crystal & space group & system & theory & remark & result & experiment \\
\hline
Pt4SSe3Te4 & Pm & neutral Se vacancy (site 2 of 3), 24-atom cell, from the pure elements & MS1 & doubtful: it includes the strain energy of another functional's geometry & energy of formation 1.46 eV & - \\
Mg$_{3}$Y$_{3}$CuGe$_{2}$ & P$\bar{6}$2m & - & WC & doubtful: it includes the strain energy of another functional's geometry & enthalpy of formation -0.63 eV atom⁻¹ & - \\
AgCu$_{8}$ & R$\bar{3}$ & (0001) surface plane, film thickness 12.5 Å & r2SCAN & doubtful & electronic density of states near the Fermi level (within about 0.2 eV) 0.334 states/eV per atom & - \\
Hf$_{3}$Pd$_{5}$ & P4/mmm & Ni$_{\mathrm{Pd}}$ center (site 2 of 3), sublattice concentration 1/20 & r2SCAN & - & substitution energy E$_{sub}$ 0.71 eV & - \\
PtPd8Sn2 & - & (001) film, about 12 Å thick (on the ordered crystal's own axes), with Ni for the outermost Pd & AM05 & - & electronic density of states near the Fermi level (within about 0.2 eV) 1.055 states/eV per atom; degree of spin polarisation around E$_{F}$ -43.05 %; highest spin moment of any atom 0.748 Bohr magnetons & - \\
NbSb$_{13}$Te$_{21}$ & R3 & - & B3PW91 & - & highest spin moment of any atom 1.424 Bohr magnetons & - \\
zinc tantalate & C2 & - & HSE06+BSE & - & binding energy of the first direct exciton 0.829 eV; energy of the lowest optically active exciton 4.971 eV; E$_{onset}$ (α = 10 μm⁻¹) 5.030 eV; R(589 nm) 13.65 %; index of refraction at 589 nm 2.172 & - \\
Zr$_{4}$Co$_{7}$Ge$_{6}$ & Im$\bar{3}$m & Al$_{\mathrm{Co}}$ center (6-fold site), sublattice concentration 1/14 & HSE06 & - & substitution energy E$_{sub}$ 1.49 eV & - \\
NbIrNi4 & F-43m & neutral Ni vacancy, 24-atom cell, from the pure elements & PBEsol & - & energy of formation 1.50 eV & - \\
Nb$_{2}$CuCS$_{2}$ & P3m1 & neutral Cu$_{\mathrm{Nb}}$ center (3-fold site), 24-site supercell & r2SCAN & - & electronic density of states near the Fermi level (within about 0.4 eV) 0.311 states/eV per atom & - \\
CuZnBi & F$\bar{4}$3m & Te$_{\mathrm{Bi}}$ center, with 6.25% tellurium & WC & doubtful & electronic density of states near the Fermi level (within about 0.4 eV) 0.332 states/eV per atom & - \\
Nb$_{3}$B$_{2}$ & P4/mbm & Lu$_{\mathrm{Nb}}$ center (6-fold site), with 16.7% lutetium & HSE06 & - & electronic density of states near the Fermi level (within about 0.4 eV) 0.389 states/eV per atom & - \\
wurtzite-stannite Cu$_{2}$CdSiS$_{4}$ & - & Bi$_{\mathrm{Cd}}$ center, sublattice concentration 1/4 & r2SCAN & - & calculated largest gap near E$_{F}$ 0.716 eV; calculated HOMO-LUMO energy gap ΔE$_{HL}$ 0.716 eV & undoped Cu2CdSiS4 (wurtz-stannite, Pmn21): band gap = 2.45 eV (300 K, indirect) \\
HfPdCuSi$_{2}$ & I$\bar{4}$m2 & (100) surface plane, film thickness 3.8 Å & r²SCAN+D3(BJ)-ATM+SOC & doubtful: it includes the strain energy of another functional's geometry & surface energy 2.12 J/m2 & - \\
Ba$_{2}$SrAl$_{2}$As$_{4}$ & C2/m & (010) surface plane, film thickness 4.2 Å & HSE12s & - & calculated bandgap energy 1.77 eV & - \\
Sr3AsBi & Pmmn & (100) surface, 9.6 Å film & r2SCAN & - & surface energy 0.72 J/m2 & - \\
BaCu$_{2}$P$_{4}$ & Fddd & (010) surface plane, film thickness 12.6 Å & r2SCAN & - & electronic density of states near the Fermi level (within about 0.2 eV) 0.108 states/eV per atom & - \\
Nb$_{2}$IrRh & P4/mmm & - & SevenNet-l3i5 (machine-learned potential) & - & elastic stiffness coefficient c$_{44}$ 73.57 GPa; ν$_{VRH}$ 0.404 & - \\
barium hexafluorostannate & Fm$\bar{3}$m & (001) surface plane, film thickness 9.1 Å & LDA & - & VBM depth below vacuum 9.22 eV & - \\
WZrSe$_{3}$Te & P$\bar{3}$m1 & In$_{\mathrm{Zr}}$ center, with 16.7% indium & r²SCAN+rVV10 & - & a-axis lattice constant 3.555 angstrom; unit cell dimension c 26.68 angstrom; doped-site bond distance d$_{avg}$, averaged over the 6 nearest neighbours 2.757 angstrom; relative change in volume per atom -0.264 % & - \\
La2NiGa8 & Cmmm & Al substituting for Ga (site 2 of 3), 1 in 24 & r2SCAN & doubtful: the cells may differ in a second way, such as a distortion that only some of them made, so their differences needn't come from the stated change & electronic density of states near the Fermi level (within about 0.4 eV) 0.417 states/eV per atom & - \\
Hg3Zn3Se3STe2 & Cm & - & PET-OMat-S (machine-learned potential) & - & transverse wave speed c$_{T}$ in a polycrystalline solid 1.663 km/s; Θ$_{D}$ (elastic) 181.7 K & - \\
BiGaO$_{3}$ & P$\bar{1}$ & neutral Vac$_{\mathrm{Bi}}$ center, 30-site supercell & r²SCAN+D4 & - & total spin moment m$_{s}$ of the cell 3 Bohr magnetons; highest spin moment of any atom 0.809 Bohr magnetons & - \\
BaCaAsF & - & (101) film, about 8 Å thick (on the ordered crystal's own axes) & r2SCAN & - & calculated lowest direct band-gap energy E$_{dir}$ 1.757 eV & - \\
TiNbWAl & F$\bar{4}$3m & (110) surface plane, film thickness 11.2 Å & HSE06 & - & calculated bandgap energy 0.00 eV & - \\
Sn$_{3}$Si$_{4}$ & C2/m & neutral Vac$_{\mathrm{Si}}$ center (site 2 of 4), 42-site supercell & r2SCAN & - & electronic density of states near the Fermi level (within about 0.4 eV) 0.128 states/eV per atom & - \\
SnSi15 & P3m1 & neutral Si interstitial, 64-atom cell, Si-rich & TM & doubtful: it includes the strain energy of another functional's geometry & energy of formation 1.50 eV & - \\
Bi$_{3}$PS$_{3}$ & P2$_{1}$/m & (010) surface plane, film thickness 10.2 Å & PBEsol & - & electron affinity 4.55 eV & - \\
SiP2 & - & Ge substituting for P (site 2 of 4) in a sheet, 1 in 32 & r2SCAN & - & electron affinity 5.27 eV & - \\
Sc$_{2}$RuIr & - & (110)-oriented film, roughly 9 Å in thickness, outermost Ir sites occupied by Co & HSE06 & doubtful & workfunction 3.80 eV & - \\
L12 Ni$_{3}$Fe & - & Al$_{\mathrm{Ni}}$ center, sublattice concentration 1/24 & r²SCAN+rVV10 & doubtful & total spin moment m$_{s}$ of the cell 40.27 Bohr magnetons & - \\
ZrCoPt$_{2}$ & I4/mmm & - & PBEsol & without LO-TO splitting & highest optical phonon frequency at Γ 216 1/cm & - \\